Calculated properties

| crystal | symmetry | case | functional | remark | result |
|---|---|---|---|---|---|
| TiAl3 | I4/mmm | D022 structure, in tension along [110], other stresses relaxed | r²SCAN | run without spin, though a magnetic state lies lower at the highest stress | separation of the titanium–aluminum neighbours most extended by the load at 0% applied tensile strain 2.702 Å; separation of the titanium–aluminum neighbours most extended by the load at 1% applied tensile strain 2.729 Å; separation of the titanium–aluminum neighbours most extended by the load at 2.5% applied tensile strain 2.769 Å; separation of the titanium–aluminum neighbours most extended by the load at 5% applied tensile strain 2.837 Å; separation of the titanium–aluminum neighbours most extended by the load at 7.5% applied tensile strain 2.905 Å; separation of the titanium–aluminum neighbours most extended by the load at 10% applied tensile strain 2.972 Å |
| bare (111) facet of bixbyite-structured Sc$_{2}$O$_{3}$ | - | reaction Sc* + 3 Hhfac(g) → Sc vacancy holding 3 H + Sc(hfac)3(g) at a top Sc atom (originally bonded to 5 O), cell area 1.67 nm² | RPBE//r2SCAN+rVV10 | r2SCAN+rVV10 missed its lab check on which materials etch; the last uptake includes an O atom's return to its site | energy of the overall reaction per atom removed -1.45 eV |
| o-hafnium(IV) oxide | No. 29 | C$_\text{O}$–Ta$_\text{Hf}$ center, ground-state configuration in each charge state | DD-r2SCAN | its two charges lie on unlike sites or axes; not checked against measurements | ε(1-/3-) − E$_{v}$ 5.85 eV; d(E$_{T}$ − E$_{V}$)/dp, -1/-3 level 23 meV/GPa; pressure dependence of the (-1/-3) level depth below E$_{C}$, d(E$_{C}$ − E$_{T}$)/dP -12 meV/GPa |
| α-cristobalite SiO$_{2}$(101) with a single-silanol density of 4.9 nm⁻² | - | band of the Al-O stretch of O bonded to two Al and C (mixed with the rock of CH3 bonded to C; skeletal bend at Al bonded to C and three O; one mode per cell) at the reacting site after the step O-SiMe3* + [AlMe2(OiPr)]2 → O-Al2Me3(OiPr)2* + SiMe4 (earlier: SiMe3(NMe2) binds at O-H and loses NMe2 as HNMe2), simulation cell of 1.6 nm² | GGA-PBEsol | not checked against measurements; the product may have lower forms; rough, from few k-points | I$_{IR}$ per cell (in-plane, x + y) 26 km/mol |
| monoclinic zirconium(IV) oxide | - | Tc$_\text{Zr}$, N↑ − N↓ equivalent to 3 μB at q = 0 and 2 μB at q = -1 | r²SCAN | from an extrapolated curve; such barriers missed their lab check, and real ones can be far lower | height of the crossing point above the initial-state minimum in the configuration coordinate diagram, electron capture at q = 0 0.01 eV |
| a Si vacancy near the interface of Si2N2O on Si(001) | - | 7.8 Å into the Si from interface 1, at a site bonded to 4 Si | HSE | one site in one model; a nearby site is lower; a lower state of another sort isn't counted; this method missed its lab check | E$_{t}$ − E$_{v}$ (+1/0), Si 0.04 eV; energy from the +1/0 defect level up to the conduction band minimum of silicon 1.08 eV; Fermi level above the amorphous Si$_{2}$N$_{2}$O VBM at which charge states +1 and 0 have equal formation energy 1.52 eV; (+1/0) charge transition level below the CBM of amorphous Si$_{2}$N$_{2}$O 3.49 eV; E$_{t}$ − E$_{v}$ (0/-1), Si 0.77 eV; energy from the 0/-1 defect level up to the conduction band minimum of silicon 0.36 eV |
| bare Al(111) | - | reaction OMe* + H* → MeOH (ligand's removal by adsorbed hydrogen; following MeOH → OMe* + H*), 1.10 nm² cell | RPBE//r2SCAN+rVV10 | not checked against measurements | E$_{rxn}$ to fully separated products 0.18 eV; reaction energy ΔE before by-product desorption, products adsorbed 0.14 eV; desorption energy of the gaseous product 0.04 eV |
| gallium monoarsenide | - | Ag$_\text{i}$, charge +1, atom: Ag with 4 Ga at 2.62 Å and 6 As at 2.88 Å, part of the defect | r²SCAN | - | ground-state q$_{Bader}$(Ag) 0.21 e |
| HfO$_{2}$:Sc (Pca2₁, 6.25% cation-site substitution, 1.56% of O sites vacant for charge balance) | - | (001)-oriented film at +2% epitaxial strain, biaxial, one Hf$_{30}$Sc$_{2}$O$_{63}$ special quasirandom structure, uniform switching through the t-phase | r2SCAN+rVV10 | the tetragonal structure is no minimum here, so the path may pass by others | mean anion shift relative to the cation sublattice 0.504 Å; path-averaged effective charge of an anion -1.86 e |
| gaseous Mn(OH)(hfac) | - | name: (hexafluoroacetylacetonato)(hydroxo)manganese | r2SCAN-D4//ωB97X-D3(BJ) | not checked against measurements | vertical IE 8.87 eV; adiabatic IE 8.09 eV; vertical electron affinity (VEA) 1.63 eV; AEA 2.17 eV; anion VDE 2.51 eV |
| Si(100)-(2×1):F with F–Si–Si–F dimers | - | C atom (in C9H17N2Zr; bonded to 3 H and N; one of 4 alike) of reacted ZrCp(NMe2)3 (split into C9H17FN2Zr (with F from the slab, on F) and C2H6N (on Si)), adsorbed at a surface density of 0.85 × 10¹⁴ per cm² | PBEsol ΔSCF on r2SCAN+rVV10 geometries | not checked against measurements; other products may be lower | C 1s core-level shift (CLS) referenced to C with 3 H and one N as bonded neighbors in an isolated ZrCp(NMe2)3 molecule 0.37 eV |
| beta-Ga2O3 | C2/m | Mg on Ga's site next to a vacancy of Ga, on the Ga site with 4 O neighbours at a mean 1.84 Å and the Ga site with 6 O neighbours at a mean 2.00 Å, net spin 2 μB at charge -2 and 1 μB at charge -3, in a metastable form at charge -3 | HISS | the pair isn't bound at some charges; its two charges lie on unlike sites | mass-weighted displacement ΔQ between charge states -2 and -3 2.49 amu^½ Å; largest atomic displacement between the -2 and -3 charge states 0.18 Å |